{"compound": "Ru(0001), with a quarter layer of O in hcp hollows (2×2)", "system": "surface Ru atom (bonded to 9 Ru, and to 2 C of the adsorbate; 1.1 Å below the adsorbate-free surface's top heavy atom; one of 2 alike) beside the adsorbed product of the step RuCp2 → Ru(C5H5)* + C5H5*, coverage 0.99 per nm²", "method": "r2SCAN ΔSCF on r2SCAN+rVV10 geometries", "remark": "its lab check passed, but had no case like this; the product may have lower forms", "Fermi-referenced Ru 3d5/2 XPS binding energy calibrated to a single measured peak [eV]": 279.80, "XPS chemical shift of Ru 3d5/2 from the substrate component [eV]": -0.20, "Ru 3d5/2 BE shift from the substrate line (initial-state part only) [eV]": -0.21, "core-hole screening contribution to the Ru 3d5/2 BE shift relative to the substrate signal [eV]": 0.01}